Simulation summary

Q: What does MACE-MPA-0+D3(BJ) (machine-learned potential) give for In<sub>7</sub>PdSb<sub>8</sub> in P-4m2, no. 115 (far pair)?
A: The defect pairing energy (negative when pairing is favourable) is 0.190 eV.

Task: estimate the HSE06 result for the (100) surface of Fr2NbSeBr5 in I4mm (3.8 Å film).
Answer: CBM depth below vacuum 3.98 eV